{"compound": "tetragonal ordered Mg0.5Zn0.5KHF2", "space_group": "I4/mmm, No. 139", "method": "PET-MAD-S 1.6 (machine-learned potential)", "remark": "doubtful: the cell and its end members may not have kept one structure", "mixing energy relative to MgK2ZnF6 and MgK2ZnH6 in the Fm-3m structure [meV/atom]": -34.80}